Simulation summary

tetragonal STO (I4/mcm), Ag incorporated on the Ti sublattice, net spin 2 μB at charge -1 and 1 μB at charge -2
functional: r2SCAN + one-dimensional multiphonon theory with HSE06 coupling
remark: the carrier changes its orbital on the way; depends on the cell's size; may include a distortion of the host itself; other routes probably dominate; depends on where the coupling is taken; such values missed their lab check badly, and real capture can be far faster
hole trapping cross-section at 300 K, direct multiphonon mechanism, trap charge -2 before capture: 1.7e-16 cm²

O atom in an interstitial position near the boundary between orthorhombic Hf0.5Zr0.5O2(100) and amorphous Al2O3, 4.4 Å into the amorphous Al2O3 from interface 1, bonded to 3 Al at charge 0, bonded to 3 Al at charge -2
functional: hybrid DFT (HSE06)
remark: one site in one model; the defect moves or rebonds away from this site
total spin moment in charge state 0: 0.00 μ_B
d(O–Al), shortest bond of the O atom, q = 0: 1.786 angstrom
q_IAO(O), charge state 0: -0.89 e

pristine α-Al2O3(1-102), intact adsorbed acetylacetone (enol), coverage 0.82 per nm²
functional: r2SCAN on r2SCAN+rVV10 geometries
remark: at best metastable, as a reacted form is lower
change in vacuum level on adsorption (after minus before): -1.28 eV

β-silicon nitride, complex of Ti incorporated on the Si sublattice and C incorporated on the Si sublattice, charge +1, spin 1/2, about C1 symmetry, nucleus: C with 3 N at 1.36 to 1.39 Å, part of the defect, 2.6 Å from the atom with the most spin
functional: r2SCAN on HSE06 geometries
remark: in a test radical the isotropic part was over 25% off the all-electron value
¹³C isotropic hyperfine parameter a_iso: 0.40 MHz
dipolar part of the ¹³C hyperfine interaction, (A∥ − A_iso)/2: 0.86 MHz

W (tungsten) (Im-3m), ordered alloy with Bi on 1 of 16 W sites, neutral W15Bi cell of symmetry Pm-3m, in tension along [100], other stresses relaxed
functional: DFT (r2SCAN)
lateral strain ε_lat parallel to [010] at 15% axial extension: -4.8 %
lateral strain ε_lat parallel to [010] at 17.5% axial extension: -5.7 %
lateral strain ε_lat parallel to [010] at 20% axial extension: -6.8 %

non-crystalline In–Ga–Zn oxide with [In]:[Ga]:[Zn] = 3:1:2, In atom (bonded to 5 O; to 6 O without the defect; 2.09 Å from the defect) at an O vacancy with one H 2.8 Å away (charge -1; as H on metal; the missing O was bonded to 2 In, 1 Ga and 1 Zn; the metals nearest to the vacant site are In at 1.5 Å, In at 2.1 Å, Zn at 2.2 Å, Ga at 2.2 Å and Ga at 3.4 Å)
functional: DFT (r2SCAN)
remark: such values missed their lab check, which had only other elements; a learned potential made the glass; metals trap two of the electrons, and in HSE06 such forms are almost never as stable as charge +1
quadrupole coupling constant C_Q of ¹¹⁵In: 170 MHz
electric-field-gradient (EFG) asymmetry η: 0.82

decomposition of adsorbed Si(CH3)2(OC(CH3)(CHC(CH3)(O))) to adsorbed acetylacetonate and adsorbed Si(CH3)2 on Pt(111), acac: acetylacetonate
functional: rev-vdW-DF2
length of the breaking O-Si bond in the transition state: 2.33 angstrom
absolute value of the transition-state imaginary frequency, frozen slab: 84 cm⁻¹
Bader charge on the adsorbate in the transition state (net): 0.88 e
zero-point energy correction to the forward activation energy: -0.06 eV

non-crystalline In–Ga–Zn oxide with [In]:[Ga]:[Zn] = 3:2:1, O atom (bonded to 3 In and 1 Zn; 2.90 Å from the defect) at an O vacancy holding one H (charge +1; as H on metal; the missing O was bonded to 2 In, 1 Ga and 1 Zn; nearest metals Ga at 1.9 Å, Zn at 2.1 Å, In at 2.3 Å, In at 2.7 Å and In at 3.2 Å)
functional: DFT (r2SCAN)
remark: such values missed their lab check; a learned potential made the glass; the sign means little, as η is near 1
¹⁷O quadrupolar coupling constant C_Q: 2.06 MHz
electric-field-gradient (EFG) asymmetry η: 0.98

AlN(0001), with three F for every four top Al atoms, ligand transfer F* + BCl3 → Cl* + BFCl2, which hands Cl to a top Al atom (originally bonded to 3 N and 3 F), 1.33 nm² cell
functional: transition-state theory on rev-vdW-DF2//r2SCAN+rVV10
remark: r2SCAN+rVV10 missed its lab check on barriers; a higher saddle may lie on the way; the polar slab has an unscreened field; the products lie above the transition state
log10 of the surface reaction rate constant in s⁻¹ at 150 °C, from the adsorbed state: 6.5
log10 of the surface reaction rate constant in s⁻¹ at 250 °C, from the adsorbed state: 7.8
log10 of the surface reaction rate constant in s⁻¹ at 350 °C, from the adsorbed state: 8.7

monoclinic hafnia (P2_1/c), complex of Si incorporated on the Hf sublattice and Si incorporated on the Hf sublattice, charge -2, atom: O with 1 Si at 1.66 Å and 2 Hf at 2.30 to 2.39 Å, 1.7 Å from the defect
functional: DFT (r2SCAN)
QTAIM atomic charge of O in the ground state: -1.51 e
shift in the QTAIM atomic charge of O from its value in the defect-free crystal: -0.16 e

non-crystalline In-Zn oxide of metal composition In:Zn = 1:1, O atom (bonded to 3 In and 1 Zn; 3.50 Å from the defect) at an O vacancy holding two H (charge +2; as one H on metal and a hydroxyl; the missing O was bonded to 3 In and 1 Zn; nearest metals Zn at 1.8 Å, In at 2.2 Å, In at 2.3 Å, In at 2.8 Å and In at 3.0 Å)
functional: DFT (r2SCAN)
remark: not checked against measurements; a learned potential made the glass; without the cell's charged background, about 0.2 eV higher per unit of positive charge; with the core hole its sign may differ
initial-state O 1s core-level binding energy shift relative to the O average in the defect-free film: 0.19 eV
initial-state contribution to the O 1s binding energy shift, referenced to the same atom with no defect present: -0.02 eV

amorphous In-Ga oxide (In:Ga = 1:5), In atom (neighbours O at 2.02, 2.08, 2.18 and 2.49 Å; H at 1.78 Å; nearest metal In at 3.12 Å; 1.78 Å from the defect) at interstitial H (charge -1; as H on metal; nearest metals In at 1.8 Å, In at 2.0 Å, Ga at 2.8 Å, Ga at 2.8 Å and In at 3.2 Å)
functional: HSE06 on r2SCAN geometries
remark: such values missed their lab check, which had only other elements; a learned potential made the glass; usually not the lowest form at this charge; includes a lasting rearrangement of the glass
quadrupole coupling constant C_Q of ¹¹⁵In: -369 MHz
electric-field-gradient (EFG) asymmetry η: 0.28

OH-terminated bixbyite In2O3(111) with a bridging OH density of 3.4 nm⁻², surface O atom (bonded to 3 In, and to In of the adsorbate; 0.4 Å below the adsorbate-free surface's top heavy atom) beside the adsorbed product of the step O-InMe2* + H2O → O-InMe(OH)* + CH4 (earlier: InMe3 binds at O-H and loses Me as CH4), coverage 0.56 per nm²
functional: HSE06 ΔSCF on r2SCAN+rVV10 geometries
remark: its lab check passed, but had no case like this; the product may have lower forms
EB(O 1s) (adsorbate-free surface E_vac = 0, calibrated to one experimental line): 534.19 eV
O 1s core-level shift with respect to the substrate line: 0.36 eV

amorphous SiO2 on amorphous InGaZnO4 (model 2), O atom (bonded to 2 Si at 1.62 to 1.64 Å and 1 In at 2.48 Å; 5.0 Å from the defect's centre; 0.5 Å into the amorphous SiO2 from the interface) at an O vacancy (charge 0; 2.9 Å into the amorphous SiO2 from the interface) in a stack
functional: PBEsol ΔSCF on HSE06 geometries
remark: atoms' shifts narrowly missed their lab check; one small model of the interface; includes a wider rearrangement of the stack; atoms move off their sites; the carrier is trapped on other atoms nearby; not converged with the cell's size
ΔBE (O 1s, same atom, with defect minus without): 1.72 eV
O 1s ΔBE, initial-state part (with defect minus without, same atom): 1.04 eV

MgZn3Se4 (P-43m), Zr incorporated on the Zn sublattice, an ordered alloy
functional: DFT (r2SCAN)
remark: the spin is unsure
unpaired electron count at charge +2: 0.0
unpaired electron count at charge +1: 1
unpaired electron count at charge 0: 2
local magnetic moment on the Zr atom in charge state +1, within its PAW sphere: 0.66 μ_B
local magnetic moment on the Zr atom in charge state 0, within its PAW sphere: 1.20 μ_B

the third intermediate in the aqueous cleavage of the Si-O bond of Si(OSiH3)F2-OSiH3 (a cluster model of SiO2) by water, 2 further explicit waters, in pure water, associative path; at this point: adduct
functional: ωB97M-V/SMD//B3LYP-D4
Wiberg bond order (WBO) of the silicon–oxygen bond to the leaving group: 0.40
IAO charge on the central Si atom: 1.98 e
IAO partial charge of the leaving oxygen atom: -0.85 e

F-43m GaAs with [Tl_Ga] = 1.4×10²¹ cm⁻³ (6.25% of Ga sites), periodic array of neutral dopants, at the undoped r2SCAN lattice, no spin-orbit coupling
functional: LAK on r2SCAN geometries
remark: not checked against measurements
v_doped/v_undoped (conduction band velocity, supercell folding corrected, at the filling level for one electron per dopant): 1
Bloch spectral weight of the unfolded CB where EF would lie if each dopant donated one electron: 93 %
Tl character of the conduction band at the Fermi level corresponding to one electron per dopant: 9.1 %
contribution of the replaced host atom to the conduction band before doping, at the Fermi level for one electron per dopant: 3.9 %

OsSi (osmium monosilicide) (Pm-3m), free-standing 1.25 nm thick (110) film, 6 atomic layers, 300 K, current along [1-10]
functional: PBEsol + non-self-consistent spin-orbit coupling on rescaled r2SCAN geometries
remark: not checked against measurements
ballistic conductance per unit width at E − EF = -0.2 eV: 8.74 G₀/nm
ballistic conductance per unit width at E − EF = -0.1 eV: 7.68 G₀/nm
ballistic conductance per unit width at E − EF = +0.1 eV: 6.17 G₀/nm
ballistic conductance per unit width at E − EF = +0.2 eV: 4.71 G₀/nm

La/Na-substituted SrZrO3 in the perovskite structure (1 Sr-site La and 1 Sr-site Na per 8 f.u.), lowest arrangement found, stress-free, space group Pm, pseudocubic axes a ≤ b ≤ c, single domain at 0 K and fixed strain
functional: DFT (PBEsol)
remark: the same calculation in r2SCAN+rVV10 missed its lab check; the cell is polar, so this may be a frozen ferroelectric's response
directionally averaged static relative permittivity εr: 36.9
static dielectric constant along a: 36.8
static εr along b: 37.2
static permittivity parallel to the c axis: 36.8

pristine NiAl(110), ordered monolayer of the phosphonic acid C12H27O3P (R-PO(OH)2 → RPO3* + H2, R = dodecyl), 4.33 molecules per nm², 1 per cell
functional: r2SCAN+rVV10 on rev-vdW-DF2 geometries
remark: this kind of calculation missed its lab check; such changes were mostly too negative
ΔWF upon coating: -2.20 eV

GaAs (gallium(III) arsenide) (F-43m), As on Ga's site at the Ga core of the perfect 60° dislocation, Burgers vector 1/2⟨110⟩, line along ⟨110⟩, glide plane (111), core structure: glide set, with a 5/7 ring and a single period, one defect per 16.0 Å of line
functional: dielectric-dependent r2SCAN hybrid on r2SCAN geometries
remark: the same calculation in r2SCAN missed its lab check in Si
defect–dislocation binding energy at midgap EF, q = 0 at the core and q = +1 in the bulk, positive for attraction: 2.40 eV

Si(100)-(2×1), with one OH and one H on each dimer, and every OH on the same side of the row, surface Si atom (bonded to H and 2 Si, and to C of the adsorbate; 1.4 Å below the adsorbate-free surface's top heavy atom) beside reacted C2H2 (inserted into a surface Si-Si bond), coverage 0.85 per nm²
functional: PBEsol ΔSCF on r2SCAN+rVV10 geometries
remark: the surface is metastable, as it has a lower form; other products may be lower
EB(Si 2p3/2) (adsorbate-free surface E_vac = 0, calibrated to one experimental line): 104.05 eV
Si 2p3/2 core-level shift with respect to the substrate line: 0.34 eV

the reaction HCOOH* → CHOH* + O* on Ir(111) precovered with 2.9 PF3 per nm², 1.03 nm² cell
functional: r2SCAN+rVV10//rev-vdW-DF2
remark: the same calculation in rev-vdW-DF2 missed its lab check on clean surfaces' barriers
activation energy from the adsorbed reactant: 0.99 eV
activation barrier for the back reaction starting from separately adsorbed products: 0.80 eV
change in transition-state energy from the clean surface, with both energies relative to the gas: 0.05 eV

monoclinic zirconium dioxide, complex of Si incorporated on the Zr sublattice and Mg incorporated on the Zr sublattice, charge -1, spin 1/2, about C1 symmetry, nucleus: Zr with 7 O at 2.04 to 2.30 Å, 2.15 Å from the atom with the most spin
functional: r2SCAN on HSE06 geometries
remark: this charge is never the stable one; the isotropic part is numerically unsure by about 3 MHz; the isotropic part lacks core polarization; in a test radical the isotropic part was over 25% off the all-electron value
⁹¹Zr isotropic hyperfine coupling constant: 8.85 MHz

Mo(C6H6)2* → Mo(C6H6)* + C6H6* on Mo(110) with 1.1 C6H6/nm² preadsorbed, 1.75 nm² cell
functional: harmonic transition-state theory on rev-vdW-DF2
remark: this method missed its lab check on clean surfaces' barriers; the barrier may be too high, as the path starts above the reactants' lowest state; a lower path, on which other bonds change too, may exist; the path may rise further; any barrier to entering the layer is left out; only an estimate, as no saddle converged; may be too fast, as any rise to the separated fragments isn't counted
log10(sr) at 300 °C, with sr the reactive sticking coefficient without blocking by the layer: -1.7

the reaction Cu(hfac)2* → Cu(CF3C(O)CC(CF3)O)(hfac)* + H* on Al-terminated θ-CuAl2(001) precovered with 1.6 CH3CH(CH2)CH3 per nm², 1.83 nm² cell, hfac: hexafluoroacetylacetonate
functional: harmonic transition-state theory on optB88-vdW//rev-vdW-DF2
remark: the same calculation in rev-vdW-DF2 missed its lab check on clean surfaces' barriers; the surface itself rearranges; an adsorbed state may be short-lived; it may split as it lands; the layer has a lower arrangement that the search missed; the layer rearranges into a lower form than its reference; may be too fast, as any rise to the separated fragments isn't counted
log₁₀ of the forward rate constant kf (s⁻¹) at 200 °C: -8.0
log₁₀ of the forward rate constant kf (s⁻¹) at 300 °C: -4.3
log₁₀ of the forward rate constant kf (s⁻¹) at 400 °C: -1.7

fluorine-terminated m-HfO2(-111) with a F surface density of 18.3 nm⁻², reaction Hf* + F* + Ga(NMe2)3(g) → Hf(NMe2)* + GaF(NMe2)2(g) at a top Hf atom (originally bonded to 6 F; already out on the surface, 6.3 Å from its lattice site), in a rebuilt form of the surface, 1.31 nm² cell
functional: ωB97M-V//r2SCAN+rVV10
remark: not checked against measurements; includes a rearrangement of the surface; the surface has many rebuilt forms, and lower ones may exist; the surface is metastable, as it has a lower form
reaction energy of the ligand's uptake: 0.03 eV

amorphous SiOCN with 11% H (modelled as Si40O40N18C10H14), reaction Si-C + CH3OH → Si-OCH3 + H-C of one molecule with one Si-C bond, at the bond with the lowest transition state found
functional: PBE0-D3(BJ) on r2SCAN+rVV10 geometries
remark: barely checked against measurements; the glass is a bond-switching model; probably about 0.2 eV too low, to judge by coupled cluster on molecules
activation energy Ea from the lowest-energy pre-reaction state at the bond: 0.12 eV

tetragonal rutile stannic oxide, Cd incorporated on the Sn sublattice, charge -1, spin 1/2, about C2h symmetry, nucleus: Sn with 6 O at 2.04 to 2.07 Å, 2.04 Å from the atom with the most spin, mean of 2 alike
functional: hybrid DFT (HSE06)
remark: the isotropic part lacks core polarization
isotropic ¹¹⁹Sn hyperfine coupling constant A_iso: 149 MHz
axial component b of the tin-119 hyperfine tensor (A∥ = A_iso + 2b): -2.28 MHz

non-crystalline In-Ga oxide of metal composition In:Ga = 3:1, O atom (bonded to 3 In at 2.10 to 2.16 Å), defect-free, quenched sample 6
functional: DFT (r2SCAN)
remark: such values missed their lab check; a learned potential made the glass
¹⁷O quadrupolar coupling constant C_Q: 3.95 MHz
electric-field-gradient (EFG) asymmetry η: 0.19

non-crystalline In–Ga–Zn oxide with [In]:[Ga]:[Zn] = 1:3:6, Zn atom (bonded to 4 O; 3.33 Å from the defect) at an O vacancy with one H 3.6 Å away (charge -1; as H on metal; the missing O was bonded to 4 Zn; the metals nearest to the vacant site are Zn at 1.6 Å, In at 1.6 Å, Zn at 1.9 Å, Zn at 3.3 Å and Zn at 3.5 Å)
functional: LAK on r2SCAN geometries
remark: such values missed their lab check; a learned potential made the glass; metals trap two of the electrons, and in HSE06 such forms are almost never as stable as charge +1; the sign means little, as η is near 1
⁶⁷Zn quadrupolar coupling constant C_Q: 28.4 MHz

the reaction Ru(chd)(CO)3* → Ru(chd)(CO)2* + CO* on Ru(0001) precovered with 7.5 CO per nm², 1.59 nm² cell, chd: 1,3-cyclohexadiene
functional: harmonic transition-state theory on r2SCAN+rVV10//rev-vdW-DF2
remark: the same calculation in rev-vdW-DF2 missed its lab check on clean surfaces' barriers; may be too fast, as any rise to the separated fragments isn't counted
log₁₀ of the forward rate constant kf (s⁻¹) at 200 °C: 10.0
log₁₀ of the forward rate constant kf (s⁻¹) at 300 °C: 10.7
log₁₀ of the forward rate constant kf (s⁻¹) at 400 °C: 11.1
log10(sr) at 300 °C, with sr the reactive sticking coefficient without blocking by the layer: 0.0